Calculated properties

[HSE06] alpha-quartz silicon dioxide (P3₂21), nearest-neighbor Ga_{Si}–Cuᵢ pair, charge -1, spin 1/2, about C1 symmetry, nucleus: O with 2 Si at 1.62 Å, 3.0 Å from the atom with the most spin (remark: this charge is never the stable one): local p-channel spin population (PAW-sphere projection) = 0.007 electrons
[r2SCAN+rVV10] amorphous Al2SiO5, reaction Si-O + H2 → Si-H + H-O of one molecule with one Si-O bond, at one 1.64 Å bond picked as typical, with the attacked Si bonded to 4 O, and the leaving O to 1 Si and 2 Al at angles of 128° and 132° to the bond, with the molecule beside it, before it reacts (remark: a learned potential made the glass): partial charge of the attacked silicon from Bader analysis = 3.22 e, Bader charge on the leaving O atom = -1.66 e, net atomic charge of the molecule's attacking H from Bader analysis = 0.04 e, Bader charge q(H) of the transferred atom = -0.04 e
[rev-vdW-DF2//r2SCAN+rVV10] Si0.5Ge0.5(100)-(2×1), with one H on each dimer atom, etch step (*Si)SiH3 → *SiH + SiH2(g) (SiH2 leaving; once the site has reacted with 2 H2), at the Si that starts bonded to H at 1.48, H at 1.49, H at 1.49 and Si at 2.35 Å, whose 1.48 Å bond breaks, whose 2.35 Å bond breaks, 1.22 nm² cell (remark: r2SCAN+rVV10 missed its lab check on barriers; a lower path may exist; may include the relief of strain in an etched pit; no saddle was found; one random arrangement of the alloy): Ea = 2.65 eV
[r2SCAN on HSE06 geometries] zinc(II) oxide, nearest-neighbor Al_{Zn}–Cu_{Zn} pair, charge +1, spin 1/2, about Cs symmetry, nucleus: O with 1 Al at 1.77 Å, 2 Zn at 2.01 to 2.02 Å and 1 Cu at 2.18 Å, 2.18 Å from the atom with the most spin: ¹⁷O quadrupolar coupling constant CQ = 1.01 MHz, spin-up minus spin-down electron count in the atom's Voronoi cell = 0.007 electrons